First-principles data

We ran r2SCAN meta-GGA on Zn<sub>2</sub>Sc [P6/mmm] and found that its lowest optical-branch frequency at the BZ center (negative for an imaginary mode) is 119.4 cm⁻¹.
We ran r2SCAN meta-GGA on PbZnAsSb [Cc] and found that its lowest optical-branch frequency at the BZ center (negative for an imaginary mode) is 42.67 cm⁻¹.
When RuRh2Ag [P3m1] (on the lattice of RuCo2Ag) is calculated with PBEsol+SOC, the calculated band gap is 0.00 eV.
When Ag<sub>3</sub>CuNa<sub>2</sub>Cl<sub>6</sub> [C2] (biaxial ε<sub>∥</sub> = -3.6%, (100) plane) is calculated with r2SCAN meta-GGA (remark: doubtful: the cell's symmetry or starting geometry may have kept it from a lower structure), the volume per atom is 25.4 Å^3/atom.
We ran SevenNet-0 (machine-learned potential) on Ga<sub>3</sub>Ni<sub>2</sub>Co [P4/mmm] and found that its B<sub>0</sub> is 158 GPa.
When VGaO<sub>4</sub> [F-43m] is calculated with HSE06 hybrid DFT, the volume per atom is 22.0 Å^3/atom.
We ran r2SCAN meta-GGA on GaCuBaSi<sub>2</sub> [I-4m2] and found that its ρ<sub>calc</sub> is 5.472 g/cm3, its average nearest-neighbor distance is 2.681 Å, its cell length a is 4.441 Å, its unit-cell edge length c is 10.06 Å and its avg. NN distance at the Ga site (4 neighbors) is 2.565 Å.
We ran r2SCAN meta-GGA on GeF3 [Fm-3m] and found that its total (electronic + ionic) dielectric constant is 20.7.